Simulation summary

We ran HSE06 on a neutral Sc vacancy (next to 2 C and 1 O) in Sc8C3Se4O in R-3m (32-atom cell, from the pure elements) (remark: doubtful: it includes the strain energy of another functional's geometry) and found that its E<sub>f</sub> is 3.21 eV. We ran rVV10 on neutral S<sub>i</sub> in Pt<sub>4</sub>S<sub>2</sub>Se<sub>3</sub>Te<sub>3</sub> in P1 (24-atom simulation cell) and found that its density of states within about 0.4 eV of the Fermi energy is 0.329 states/eV per atom.